Calculated properties

hybrid DFT (HSE06) predicts that a V_O–2H complex near the a-SiO₂/β-Ga₂O₃(-201) interface (1.0 Å into the β-Ga2O3 from interface 1) (remark: one site in one model; the passivant doesn't stay bonded at the defect; a nearby site is lower; a lower state of another sort isn't counted; includes a wider rearrangement of the stack; its depth differs with its charge; this method missed its lab check) has a transition level above valence band of β-Ga2O3 (+4/+2) of 1.96 eV.

DFT (r2SCAN) gives C on O's site near the interface of amorphous Al2O3 on β-Ga2O3(-201) (0.8 Å into the β-Ga2O3 from interface 1) (remark: one site in one model; a metastable level in HSE06; the defect moves or rebonds away from this site; includes a wider rearrangement of the stack; the same calculation in HSE06 missed its lab check) a transition level above valence band of β-Ga2O3 (+6/+5) of 1.38 eV.